At the DFT-r2SCAN level, Cs2B2S3O13 (space group P2_1/c) shows a number of electrons in occupied 2p states per O atom of 4.9 and a VBM-referenced center of mass of the occupied O 2p partial DOS of -2.81 eV.

According to r2SCAN+rVV10, the 119Sn Mössbauer spectrum of KSnSe3 (space group P-1) has a tin isomer shift referenced to SnO2 or CaSnO3 of 1.49 mm/s, a Sn quadrupole splitting of -0.51 mm/s, a Sn-site Vzz of 5.73 ×10²¹ V/m² and an EFG asymmetry parameter η at the Sn site of 0.66.

According to DFT-r2SCAN, Cs2Tl3AgF12 (space group R-3m) has a dNN(Tl–F) of 2.08 Å, a dNN(Ag–F) of 2.47 Å and a dNN(Cs–F) of 3.09 Å.

According to r2SCAN+rVV10 shifted to the HSE06 gap, C6H4Ag2N2O5 (space group P21/c) has a refractive index at 19° from [001] at a wavelength of 589 nm of 1.82, a n (λ = 589 nm, E at 42° to a) of 2.00 and a nb(589 nm) of 2.07.

At the DFT-r2SCAN level, Au7P10I (space group P-62m) shows an average Bader charge of Au of -0.08 e, an average Bader charge of P of 0.09 e and an average Bader charge of I of -0.34 e.

At the r2SCAN+U level, Sr2VMoO6 (space group P2/m) shows a dNN(Mo–O) of 1.90 Å, a dNN(V–O) of 1.96 Å and a dNN(Sr–O) of 2.71 Å.

At the DFT-r2SCAN level, Ag12Zn3In (space group P4/mmm) shows a C11 of 120 GPa, a C12 of 90.3 GPa, a C13 of 92.9 GPa, a C33 of 119 GPa, a C44 of 46.8 GPa and a C66 of 42.9 GPa.

At the DFT-r2SCAN level, Ba3RhCu (space group P2_1/m) shows a C11 of 37.5 GPa, a C12 of 8.4 GPa, a C13 of 6.3 GPa, a C22 of 44.5 GPa, a C23 of 12.5 GPa and a C33 of 22.7 GPa.